Crystal & Symmetry & Method & Formation enthalpy [eV/atom] \\
\hline
TaMo$_{2}$N$_{3}$ & C2/m & DFT (r2SCAN) & -0.65 \\